Computed values

| compound | symmetry | case | method | remark | result | experiment |
|---|---|---|---|---|---|---|
| orthorhombic CsI$_{5}$PbSn | Fmmm | -0.5% strain applied along the [010] axis | DFT (PBE) | - | V/N 44.4 Å³ per atom | - |
| cristobalite-type AsBO$_{4}$ | I$\bar{4}$ | +1% (110) biaxial strain | DFT (PBEsol) | without LO-TO splitting | highest optical phonon frequency at Γ 941 1/cm | - |
| tetragonal Ba$_{2}$NbO$_{6}$Ti | P4/mmm | -2% (001) biaxial strain | DFT (LDA) | - | V/N 12.5 Å³ per atom | - |
| tetragonal GeHfSe$_{8}$Zr$_{2}$ | P$\bar{4}$2m | - | revPBE | - | calculated energy gap 0.15 eV | - |
| orthorhombic CN$_{2}$NbTa$_{2}$ | Amm2 | - | PET-OMat-S (machine-learned potential) | - | formation energy per atom -0.89 eV/atom | - |
| trigonal Al$_{6}$N$_{5}$P | P31m | - | DFT (r2SCAN) | - | formation energy per atom -1.35 eV/atom | - |
| cubic FRb | Pm$\bar{3}$m | - | DFT (PBE) | - | calculated energy gap 5.90 eV | FRb (Fm-3m): band gap 10.0 eV (approximate value) |
| CoNiPAs | Pmm2 | - | PET-OMat-S (machine-learned potential) | - | frequency of the lowest Γ-point optical mode (negative values denote imaginary frequencies) -49.13 1/cm | - |
| monoclinic In$_{2}$O$_{3}$S$_{3}$V$_{2}$ | C2 | - | DFT (PBE) | - | calculated energy gap 0.00 eV | - |
| InVCSn | P3m1 | at 1.5 GPa | MACE-MPA-0 (machine-learned potential) | - | V/N 19.3 Å³ per atom | - |
| Na2CoSn2O6 | Fdd2, #43 | - | PBE+U | - | formation energy per atom -1.81 eV/atom | - |
| NbS$_{2}$Se$_{2}$W | - | 2D sheet | DFT (PBEsol) | - | unit-cell parameter a 3.287 Å; b-axis length 5.704 Å; mean nearest-neighbor separation 2.461 Å; vertical distance between the top and bottom atoms 3.380 Å; shortest Se–neighbor distance in the first coordination shell 2.539 Å; first-shell Se bond distance (max.) 2.563 Å | - |